DFT results

* a regular In-O bond near the interface of amorphous HfO2 on amorphous In2O3, 0.5 Å into the amorphous In2O3 from interface 1, total charge 0, reaction: among the atoms of In-O + H2, a step that breaks In-O, In-O, In-O, In-O, In-O, In-O and H-H and forms In-O, In-O, In-O, In-H, In-H, In-O, In-O, In-O and O-H: HSE (remark: one path at one site in one model; a more direct path may be much lower; may include a change elsewhere in the stack; not checked against measurements) apparent activation energy relative to the separated neutral site and gas-phase H2 2.01 eV
* oxygen vacancy near the a-Al2O3/a-InGa3Zn2O8 interface, 1.7 Å into the amorphous InGa3Zn2O8 from interface 2, total charge 0, reaction: the O vacancy + H2 → 2 H on its cations: r2SCAN+rVV10 (remark: one path at one site in one model; more than one step, with one saddle converged; not checked against measurements) apparent activation energy relative to the separated neutral site and gas-phase H2 1.46 eV
* regular Si-Si bonding site near the interface of Si(001) with SiO2, 0.2 Å into the amorphous SiO2 from interface 2, total charge 0, reaction: Si-Si + H2 → Si-H + H-Si: r2SCAN+rVV10 (remark: one path at one site in one model; a route with other bond changes is lower; not checked against measurements) apparent activation energy relative to the separated neutral site and gas-phase H2 2.61 eV
* O vacancy near the interface of monoclinic-phase HfO2(001) on an amorphous SiO2 layer, 0.6 Å into the amorphous SiO2 from interface 1, total charge 0, reaction: the O vacancy + H2 → 2 H on its cations: HISS (remark: one path at one site in one model; a lower spin state wasn't relaxed; not checked against measurements) apparent activation energy relative to the separated neutral site and gas-phase H2 2.28 eV
* intact Si–O bond close to the interface between amorphous SiO2 and the amorphous InGaZnO4 beneath it (model 2), 2.1 Å into the amorphous SiO2 from interface 1, total charge 0, reaction: Si-O + H2 → Si-H + H-O: r²SCAN (remark: one path at one site in one model; may include a change elsewhere in the stack; not checked against measurements) apparent activation energy relative to the separated neutral site and gas-phase H2 2.64 eV, relative energy of the final state (zero: separated neutral site and H2 gas molecule) 1.69 eV
* oxygen vacancy near the a-HfO2/a-InGaZn4O7 interface, 2.7 Å into the amorphous InGaZn4O7 from interface 1, total charge 0, reaction: the O vacancy + H2 → 2 H on its cations: HISS (remark: one path at one site in one model; may include a change elsewhere in the stack; not checked against measurements) apparent activation energy relative to the separated neutral site and gas-phase H2 2.12 eV, relative energy of the final state (zero: separated neutral site and H2 gas molecule) 0.37 eV
* oxygen vacancy near the a-Al2O3/a-InGaZnO4 interface, 0.4 Å into the amorphous Al2O3 from interface 2, total charge 0, reaction: the O vacancy + H2 → 2 H on its cations: HISS (remark: one path at one site in one model; the H2 is bound to the site; not checked against measurements) apparent activation energy relative to the separated neutral site and gas-phase H2 1.36 eV, relative energy of the final state (zero: separated neutral site and H2 gas molecule) 0.30 eV
* oxygen vacancy near the a-HfO2/a-InGaZnO4 interface, 0.5 Å into the amorphous InGaZnO4 from interface 2, total charge 0, reaction: the O vacancy + H2 → 2 H on its cations: HISS (remark: one path at one site in one model; the H2 is bound to the site; not checked against measurements) apparent activation energy relative to the separated neutral site and gas-phase H2 1.34 eV, relative energy of the final state (zero: separated neutral site and H2 gas molecule) 0.40 eV